Formula, System, Method, Remark, Stable net charge for E_F anywhere between E_v and E_c of bixbyite In2O3 [e]
an O vacancy near the interface of amorphous Al2O3 on bixbyite In2O3(001), "4.0 Å into the amorphous Al2O3 from interface 1, at a site bonded to 3 Al", hybrid DFT (HSE06), one site in one model; shallow levels aren't counted; includes a wider rearrangement of the stack; a lower structure may be missing, 2